Computed values

LiCuIn2TeSe3 (#8)
functional: PBEsol+U
remark: doubtful: it includes the strain energy of another functional's geometry
alloy formation enthalpy from the I-42m parent compounds LiCuIn2Te4 and LiCuIn2Se4: 6.479 meV per atom